Simulation summary

With HSE06, we obtain for RbSiON (Iba2) a computed band gap of 5.02 eV.

Calculations on NaLaNb2O7 (I-4m2, No. 119) with r2SCAN yield a density ρ of 4.73 g/cm3, a formation energy ΔE_cp relative to the most competing phases of 53 meV/atom and an E_coh per atom of 6.49 eV/atom.

Calculations on Bi2Sn2Se2S3 (Pnma, No. 62) with r²SCAN+rVV10 yield a density ρ of 6.11 g/cm3, a formation energy ΔE_cp relative to the most competing phases of 47 meV/atom and an E_coh per atom of 3.39 eV/atom.

With r²SCAN+rVV10, we obtain for EuIBr (P3m1, No. 156) a density ρ of 5.07 g/cm3, a formation energy ΔE_cp relative to the most competing phases of 70 meV/atom and an E_coh per atom of 3.83 eV/atom.